DFT results

Crystal	Case	Method	Remark	H-N ICOHP (avg.), added H attached to 1 N [eV]	ICOBI bond index of the H–N bonds, averaged over added H with N coordination number 1
initially clean β-Si$_3$N$_4$(10$\bar{1}$0) surface after adsorption of 6.8 HCl molecules per nm²	periodic surface cell, 1.32 nm² in area	r²SCAN+rVV10	a rebuilt layer, which a real surface needn't reach; from a provisional projection	-8.85	0.83